Calculated properties

Q: What does r²SCAN give for Sc4MgGa3 intermetallic [R-3m, no. 166]?
A: The ρ_calc is 4.41 g/cm3, the E_compound − E_competing phases is 48 meV atom⁻¹, the atomisation energy per atom is 3.82 eV/atom and the density of states at the Fermi level is 0.52 per eV per atom.